Compound & Space group & Functional & ΔH$_f$ [eV atom⁻¹] & observed \\
\hline
RhF4 & Fdd2 & r²SCAN & -1.6 & - \\
Bi$_4$Ir$_6$O$_{19}$ & I23 & r²SCAN & -1.0 & - \\
EuAuP & P6$_3$/mmc & r²SCAN & -1.1 & - \\
BaCdP$_2$O$_7$ & P$\bar{1}$ & r²SCAN & -2.6 & - \\
AgBiOTe & P4/nmm & r²SCAN & -0.6 & - \\
Sn2SeS & P21/m & r²SCAN+rVV10 & -0.5 & - \\
NiFe$_2$(PO$_4$)$_2$ & P2$_1$/c & r²SCAN+U & -2.1 & - \\
Mo$_3$S$_3$Br & R$\bar{3}$ & r²SCAN & -0.8 & - \\
CaCoN & P4$_2$/mmc & r²SCAN & -0.7 & - \\
Sr5P3F & P63/mcm & r²SCAN+rVV10 & -1.8 & - \\
Sr2Fe3O3Se2 & Pbam & r²SCAN & -1.7 & - \\
Cr$_3$C$_2$ & Cmcm & r²SCAN & 0.0 & Cr3C2 (orthorhombic, Pnma): formation enthalpy -87.8 kJ/mol (298 K) \\
melilite-type Y$_2$Be$_2$SiO$_7$ & - & r²SCAN & -3.4 & - \\
spinel Ho$_2$CdS$_4$ & - & r²SCAN+rVV10 & -2.0 & - \\
monoclinic Li2SnO3 & C2/c & r²SCAN & -2.1 & - \\
Li$_2$CrCl$_4$ & C2/c & r²SCAN+U & -1.8 & - \\
AlAsO$_4$ & I$\bar{4}$ & r²SCAN & -2.2 & AlAsO4 (P3121): formation enthalpy -1431.1 kJ/mol (298.15 K) \\
Lu$_{11}$Y$_5$O$_{24}$ & C2 & r²SCAN & -3.9 & - \\
Sr$_3$V$_2$O$_8$ & R$\bar{3}$m & r²SCAN & -3.1 & - \\
KLaO2 & R-3m & r²SCAN & -2.9 & - \\
Au$_7$P$_{10}$I & P$\bar{3}$1m & r²SCAN & -0.2 & - \\
CuAl$_2$Cr$_3$S$_8$ & R3m & r²SCAN & -1.1 & - \\
Zn$_2$FeSbO$_6$ & R3 & r²SCAN+U & -1.7 & - \\
CsCrF$_4$ & P$\bar{6}$2m & r²SCAN+U & -3.1 & - \\